Formula; Symmetry; Case; Functional; Volume [Å³/atom]
Zn7Se6Te; R3m, no. 160; -; r2SCAN meta-GGA; 23.5
BS; Fm-3m; -; DFT-LDA; 10.1
BiInCd2; P4/mmm, no. 123; -; DFT (PBEsol); 25.1
La4O4TeS; Cmmm, no. 65; (100)-plane biaxial strain: +0.8%; DFT (PBEsol); 20.7